Calculated properties

Task: estimate the B2GP-PLYP-D3(BJ)//ωB97X-D3(BJ) result for the gas-phase dissociative ionization e⁻ + GaH2(NEt2) → GaH2⁺ + NEt2 + 2 e⁻ (remark: not checked against measurements).
Answer: 0 K thermochemical limit for the reaction 10.44 eV

Task: estimate the B2GP-PLYP-D3(BJ)//ωB97X-D3(BJ) result for the gas-phase dissociative ionization e⁻ + AlMe2(NH3) → AlMe2⁺ + NH3 + 2 e⁻ (remark: not checked against measurements).
Answer: 0 K thermochemical limit for the reaction 6.92 eV

Q: What does B2GP-PLYP-D3(BJ)//ωB97X-D3(BJ) give for the gas-phase dissociative ionization e⁻ + CpH → C5H5 (SMILES [C]1=CCC=C1) + H⁺ + 2 e⁻ (parent molecule: cyclopentadiene) (remark: this method's mean absolute error is over its lab check's limit)?
A: The 0 K thermochemical limit for the reaction is 18.49 eV.

Q: What does B2GP-PLYP-D3(BJ)//ωB97X-D3(BJ) give for the gas-phase dissociative electron attachment e⁻ + SiHMe2Cl → SiHMeCl⁻ + CH3 (remark: not checked against measurements)?
A: The 0 K thermochemical limit for the reaction is 2.31 eV.